Computed values

With RPBE//rev-vdW-DF2, we obtain for (CH3)3CN adlayer on Al-terminated Al3Ta(110) (supercell area of 1.86 nm²) (remark: not checked against measurements) a coverage-dependent average formation energy per adsorbate, θ = 4.3 nm⁻², relative to CH4, NH3 and H2 in the gas phase of 4.55 eV.
Calculations on atomic chlorine overlayer on the ruthenium (0001) surface (supercell area of 1.02 nm²) with optB88-vdW//rev-vdW-DF2 yield an average formation energy per adsorbed species at 1.0 per square nanometre, relative to Cl2 in the gas phase of -2.57 eV, an average formation energy per adsorbed species at 2.9 per square nanometre, relative to Cl2 in the gas phase of -2.58 eV, an average formation energy per adsorbed species at 3.9 per square nanometre, relative to Cl2 in the gas phase of -2.59 eV, an average formation energy per adsorbed species at 5.9 per square nanometre, relative to Cl2 in the gas phase of -2.50 eV, an average formation energy per adsorbed species at 6.9 per square nanometre, relative to Cl2 in the gas phase of -2.43 eV and an average formation energy per adsorbed species at 7.9 per square nanometre, relative to Cl2 in the gas phase of -2.31 eV.
Calculations on an adlayer of Cp on Si-terminated C49-TiSi2(021) (axes a < c < b) (supercell area of 1.36 nm²) with RPBE//rev-vdW-DF2 (remark: not checked against measurements; the surface itself rearranges) yield an adlayer formation energy per adsorbate at 3.7/nm², with gaseous CH4 and H2 as reference states of 7.11 eV.
Calculations on an acetylacetonate (acac) adlayer on Ni/Si-terminated NiSi(111) (1.54 nm² cell, acac: acetylacetonate) with RPBE//rev-vdW-DF2 (remark: not checked against measurements; a forced packing, past saturation) yield a coverage-dependent average formation energy per adsorbate, θ = 3.2 nm⁻², relative to CH4, H2O and H2 in the gas phase of 6.29 eV.
With RPBE//rev-vdW-DF2, we obtain for an adlayer of atomic Si on Ir(211) (1.09 nm² cell) an adlayer formation energy per adsorbate at 0.9/nm², with gaseous SiH4 and H2 as reference states of -2.07 eV, an adlayer formation energy per adsorbate at 3.7/nm², with gaseous SiH4 and H2 as reference states of -1.89 eV, an adlayer formation energy per adsorbate at 5.5/nm², with gaseous SiH4 and H2 as reference states of -1.64 eV, an adlayer formation energy per adsorbate at 7.3/nm², with gaseous SiH4 and H2 as reference states of -1.44 eV, an adlayer formation energy per adsorbate at 9.1/nm², with gaseous SiH4 and H2 as reference states of -1.30 eV and an adlayer formation energy per adsorbate at 11.0/nm², with gaseous SiH4 and H2 as reference states of -1.15 eV.
With r²SCAN+rVV10//rev-vdW-DF2, we obtain for an adlayer of SiCl on Si-terminated PtSi(011) (axes b < a < c) (1.58 nm² cell) (remark: not checked against measurements; the surface itself rearranges; at best metastable in rev-vdW-DF2) a coverage-dependent average formation energy per adsorbate, θ = 10.1 nm⁻², relative to SiH4, HCl and H2 in the gas phase of -1.00 eV.
Calculations on surface-bound CHC on the mixed Co/Si-terminated (110) plane of CoSi2 (supercell area of 1.21 nm²) with optB88-vdW//rev-vdW-DF2 (remark: not checked against measurements; the surface itself rearranges) yield an adlayer formation energy per adsorbate at 13.2/nm², with gaseous CH4 and H2 as reference states of 3.93 eV.
Calculations on SiH3 adlayer on Si-terminated TaSi2(10-12) (supercell area of 1.53 nm²) with RPBE//rev-vdW-DF2 (remark: not checked against measurements; the surface itself rearranges; at best metastable in rev-vdW-DF2) yield an adlayer formation energy per adsorbate at 9.2/nm², with gaseous SiH4 and H2 as reference states of 0.44 eV.
Calculations on an adlayer of atomic C on Si-terminated tetragonal MoSi2(112) (1.24 nm² cell) with r²SCAN+rVV10//rev-vdW-DF2 (remark: not checked against measurements) yield an adlayer formation energy per adsorbate at 0.8/nm², with gaseous CH4 and H2 as reference states of 2.50 eV.
Calculations on atomic carbon overlayer on the nickel (111) surface (supercell area of 0.85 nm²) with r²SCAN+rVV10//rev-vdW-DF2 (remark: not checked against measurements; the surface itself rearranges; at best metastable in rev-vdW-DF2; its magnetic state may differ from rev-vdW-DF2's; may be far too high, as forms that rebuild the surface were set aside) yield an adlayer formation energy per adsorbate at 11.8/nm², with gaseous CH4 and H2 as reference states of 1.95 eV.
With r²SCAN+rVV10//rev-vdW-DF2, we obtain for an adsorbed layer of chlorine atoms on the Si termination of HfSi(210) (lattice constants a > c > b) (supercell area of 1.07 nm²) (remark: not checked against measurements; at best metastable in rev-vdW-DF2; may be far too high, as forms that rebuild the surface were set aside) an average formation energy per adsorbed species at 13.1 per square nanometre, relative to Cl2 in the gas phase of -1.51 eV.
With RPBE//rev-vdW-DF2, we obtain for an adsorbed layer of bromine atoms on the mixed Mo–N termination of beta-Mo2N(001) (supercell area of 1.08 nm²) (remark: not checked against measurements) an average formation energy per adsorbed species at 0.9 per square nanometre, relative to Br2 in the gas phase of -2.17 eV, an average formation energy per adsorbed species at 1.9 per square nanometre, relative to Br2 in the gas phase of -2.17 eV, an average formation energy per adsorbed species at 3.7 per square nanometre, relative to Br2 in the gas phase of -2.12 eV, an average formation energy per adsorbed species at 5.6 per square nanometre, relative to Br2 in the gas phase of -2.08 eV, an average formation energy per adsorbed species at 6.5 per square nanometre, relative to Br2 in the gas phase of -1.88 eV and an average formation energy per adsorbed species at 7.4 per square nanometre, relative to Br2 in the gas phase of -1.67 eV.
With RPBE//rev-vdW-DF2, we obtain for an adlayer of acac on Si-terminated NiSi2(111) (1.54 nm² cell, acac: acetylacetonate) (remark: not checked against measurements; lies above a mixture of thinner and denser layers in rev-vdW-DF2) a coverage-dependent average formation energy per adsorbate, θ = 3.3 nm⁻², relative to CH4, H2O and H2 in the gas phase of 6.49 eV.
With rev-vdW-DF2, we obtain for OH* on Mo(111) (supercell area of 1.2 nm²) (remark: the surface itself rearranges; at best metastable in rev-vdW-DF2) an adlayer formation energy per adsorbate at 14.1/nm², with gaseous H2O and H2 as reference states of -1.07 eV.
With rev-vdW-DF2, we obtain for SiF* on Rh(211) (supercell area of 1.07 nm²) (remark: the surface itself rearranges) a coverage-dependent average formation energy per adsorbate, θ = 12.2 nm⁻², relative to HF, SiH4 and H2 in the gas phase of -2.88 eV.
With r²SCAN+rVV10//rev-vdW-DF2, we obtain for CH3C* on Co(0001) (supercell area of 0.85 nm²) (remark: not checked against measurements) an adlayer formation energy per adsorbate at 1.2/nm², with gaseous CH4 and H2 as reference states of 1.84 eV.
With optB88-vdW//rev-vdW-DF2, we obtain for Cl overlayer of adatoms on Si-terminated NbSi2(10-12) (supercell area of 1.53 nm²) (remark: not checked against measurements) an average formation energy per adsorbed species at 0.7 per square nanometre, relative to Cl2 in the gas phase of -2.31 eV, an average formation energy per adsorbed species at 2.6 per square nanometre, relative to Cl2 in the gas phase of -2.31 eV, an average formation energy per adsorbed species at 3.9 per square nanometre, relative to Cl2 in the gas phase of -2.28 eV and an average formation energy per adsorbed species at 5.2 per square nanometre, relative to Cl2 in the gas phase of -2.25 eV.
With optB88-vdW//rev-vdW-DF2, we obtain for OH adlayer on Si-terminated Mo3Si(110) (supercell area of 1.35 nm²) (remark: not checked against measurements; the surface itself rearranges) an adlayer formation energy per adsorbate at 11.8/nm², with gaseous H2O and H2 as reference states of -0.93 eV, an adlayer formation energy per adsorbate at 14.8/nm², with gaseous H2O and H2 as reference states of -0.83 eV and an adlayer formation energy per adsorbate at 20.7/nm², with gaseous H2O and H2 as reference states of -0.66 eV.
With r²SCAN+rVV10//rev-vdW-DF2, we obtain for an adsorbed layer of nitrogen atoms on the Si termination of TiSi(210) (lattice constants a > c > b) (supercell area of 0.97 nm²) (remark: not checked against measurements; the surface itself rearranges; the thin slab's top layer has slid) an average formation energy per adsorbed species at 14.4 per square nanometre, relative to N2 in the gas phase of -1.09 eV.
Calculations on an adlayer of N(CH3)2 on Si/Ti-terminated Ti5Si3(0001) (1.44 nm² cell) with rev-vdW-DF2 (remark: not checked against measurements; the program warned about an electronic state) yield a coverage-dependent average formation energy per adsorbate, θ = 0.7 nm⁻², relative to CH4, NH3 and H2 in the gas phase of 0.19 eV, a coverage-dependent average formation energy per adsorbate, θ = 1.4 nm⁻², relative to CH4, NH3 and H2 in the gas phase of 0.20 eV, a coverage-dependent average formation energy per adsorbate, θ = 2.1 nm⁻², relative to CH4, NH3 and H2 in the gas phase of 0.27 eV, a coverage-dependent average formation energy per adsorbate, θ = 2.8 nm⁻², relative to CH4, NH3 and H2 in the gas phase of 0.44 eV, a coverage-dependent average formation energy per adsorbate, θ = 3.5 nm⁻², relative to CH4, NH3 and H2 in the gas phase of 0.57 eV and a coverage-dependent average formation energy per adsorbate, θ = 5.6 nm⁻², relative to CH4, NH3 and H2 in the gas phase of 1.20 eV.
Calculations on an acetylacetonate (acac) adlayer on Al/Co-terminated CoAl(110) (1.6 nm² cell, acac: acetylacetonate) with RPBE//rev-vdW-DF2 (remark: not checked against measurements; the surface itself rearranges) yield a coverage-dependent average formation energy per adsorbate, θ = 3.8 nm⁻², relative to CH4, H2O and H2 in the gas phase of 6.98 eV.
With optB88-vdW//rev-vdW-DF2, we obtain for adsorbed layer of N atoms on Al/Ni-terminated NiAl(110) (supercell area of 0.94 nm²) (remark: not checked against measurements) an average formation energy per adsorbed species at 1.1 per square nanometre, relative to N2 in the gas phase of -0.45 eV.
Calculations on an adlayer of acac on Al/Ir-terminated IrAl(110) (1.02 nm² cell, acac: acetylacetonate) with RPBE//rev-vdW-DF2 (remark: not checked against measurements; the surface itself rearranges) yield a coverage-dependent average formation energy per adsorbate, θ = 2.9 nm⁻², relative to CH4, H2O and H2 in the gas phase of 6.51 eV.
Calculations on BH* on Cu(111) (supercell area of 0.9 nm²) with RPBE//rev-vdW-DF2 (remark: at best metastable in rev-vdW-DF2) yield an adlayer formation energy per adsorbate at 17.7/nm², with gaseous BH3 and H2 as reference states of -0.65 eV and an adlayer formation energy per adsorbate at 22.2/nm², with gaseous BH3 and H2 as reference states of -0.46 eV.